When rhombohedral Sn<sub>2</sub>SbCl (R-3m, rhombohedral) is calculated with r²SCAN, the V/N is 30 Å3/atom.
When CsCl-type LaHg (Pm-3m) is calculated with r2SCAN+rVV10, the magnetization M is 0.2 μB/atom.
When cubic Li<sub>4</sub>CuCl<sub>3</sub> (Pm-3m, cubic) is calculated with r2SCAN+rVV10, the formation energy per atom is -1.3 eV atom⁻¹.
When Rb2LiScCl6 (Fm-3m) is calculated with r2SCAN+rVV10, the magnetization M is 0.0 μB/atom.
When rhombohedral SrHf(BO<sub>3</sub>)<sub>2</sub> (R-3, rhombohedral) is calculated with r²SCAN, the magnetization M is 0.0 μB/atom.
When γ-SnF2 (P41212) is calculated with an independent-particle absorption spectrum (r2SCAN+rVV10, shifted to HSE06's gap), the birefringence value (Δn) at λ = 589 nm is 0.031, the refractive index at 589 nm is 1.90 and the computed absorption onset relative to the band gap is 0.70 eV.
We ran r2SCAN+rVV10 on LiLaSn2 (Cmcm) and found that its magnetization M is 0.0 μB/atom.
We ran r²SCAN on tetragonal AgAuCl<sub>4</sub> (I-4, tetragonal) and found that its electron band mass is 2.67 m_0.
We ran r²SCAN on tetragonal RbNbPdAs<sub>2</sub> (I-4m2, tetragonal) and found that its magnetization M is 0.0 μB/atom.
When tetragonal Ra<sub>2</sub>SrI<sub>6</sub> (I4/mmm, tetragonal) is calculated with r2SCAN+rVV10, the ε<sub>s</sub> is 8.
We ran Boltzmann equation in PET-MAD, on a structure that the potential relaxed and DFT didn't on rhombohedral AlRhO<sub>3</sub> (R3c, rhombohedral) (temperature: 300, grain: 20) and found that its relative coherence contribution to the lattice thermal conductivity at room temperature (BTE, machine-learned potential) is 1 %, its fractional four-phonon scattering rate Γ<sub>4</sub>/Γ<sub>tot</sub> of heat-carrying phonons at room temperature from the Boltzmann transport equation (BTE) using an ML interatomic potential is 2 %, its phonon MFP at 50% of cumulative κ<sub>L</sub> at room temperature from the Boltzmann transport equation with an MLIP is 93.4 nm and its κ<sub>l</sub>,avg (grain size 20 nm, 300 K, MLIP-BTE) is 8.5 W/mK.
We ran r²SCAN on Y2Ni2In (Cmmm) and found that its solar absorptivity of a planar surface is 41 %, its plasmonic figure of merit −ε′/ε″ at 300 nm is 0.36, its power reflection coefficient at 300 nm is 50 % and its luminous transmittance in daylight (10 nm film) is 30 %.
We ran r2SCAN+D4 on orthorhombic BN (Imm2, orthorhombic) and found that its crystallographic density D<sub>x</sub> is 1.96 g/cm^3 and its formation energy with respect to competing phases is 133 meV atom⁻¹. In experiments on BN (cubic, F-43m), the density is 3.48 g/cm³ (theoretical full density).
When cubic PdCu<sub>3</sub>Zn<sub>4</sub> (Im-3m, cubic) is calculated with r²SCAN, the computed band gap is 0.0 eV.
We ran r²SCAN on C15 CaAl<sub>2</sub> (Fd-3m, cubic) and found that its formation energy per atom is -0.4 eV atom⁻¹. As measured, it has a formation enthalpy of -100 kJ/mol, or -0.346 eV/atom.
We ran r2SCAN+rVV10 on orthorhombic RbKPtTe<sub>2</sub> (Imm2, orthorhombic) and found that its V/N is 33 Å3/atom.
We ran r²SCAN on K3Nb(O2)4 (I-42m) and found that its crystallographic density D<sub>x</sub> is 3.12 g/cm^3, its formation energy with respect to competing phases is 95 meV atom⁻¹ and its cohesive energy is 4.18 eV atom⁻¹.
When tetragonal LiCa<sub>4</sub>Sb<sub>2</sub>N (I-4m2, tetragonal) is calculated with r²SCAN, the averaged effective mass of the heavier carrier type (electron or hole) is 0.40 m_0.
We ran r²SCAN on Lu3ScPb2Po2 (R3m) and found that its V/N is 30 Å3/atom.
We ran r2SCAN with independent particles and HSE06's gap, at 589 nm on monoclinic Ba<sub>3</sub>CaMoO<sub>7</sub> (P2/m, monoclinic) and found that its birefringence Δn at 589 nm for a photon energy below the direct gap is 0.026 and its sub-direct-gap refractive index n(589 nm) is 2.18.
We ran r2SCAN+rVV10 on orthorhombic Y<sub>7</sub>Ir<sub>2</sub>Se<sub>2</sub> (Imm2, orthorhombic) and found that its solar absorptivity of a planar surface is 52 %, its plasmonic figure of merit −ε′/ε″ at 633 nm is 0.00, its power reflection coefficient at 633 nm is 45 %, its luminous transmittance in daylight (10 nm film) is 41 % and its polarization contrast in reflectance at 633 nm is 9 points.
We ran GGA-PBEsol on CaPtN (P4/mmm) and found that its magnetization M is 0.0 μB/atom.
When tetragonal NaLaO<sub>2</sub> (I4<sub>1</sub>/amd, tetragonal) is calculated with HSE, the V/N is 16 Å3/atom.
When tetragonal BaIn<sub>2</sub>Ga<sub>2</sub> (I4/mmm, tetragonal) is calculated with r2SCAN, for the best-conducting or the mean polarisation, the ħω_p of the lowest plasmon (most conductive polarisation or polarisation average) is 11.37 eV.